{"formula": "CH₂CHCCH + O → CHCHCCH + OH reaction with all species adsorbed on Ru(101̄5)", "xc": "optB88-vdW//rev-vdW-DF2", "remark": "the same calculation in rev-vdW-DF2 missed its lab check", "activation barrier with respect to the separately adsorbed reactants [eV]": 1.48}
{"formula": "CH₃OH* + F* → CH₃O* + HF* on Mo(110) predosed to 10.7 F per nm²", "case": "1.12 nm² surface supercell", "xc": "r²SCAN+rVV10//rev-vdW-DF2", "remark": "the same calculation in rev-vdW-DF2 missed its lab check on clean surfaces' barriers; the layer rearranges into a lower form than its reference; the layer rearranges into a higher form than its reference, and a lower one may exist; the layer has a lower arrangement that the search missed", "activation barrier with respect to the separately adsorbed reactants [eV]": 0.61}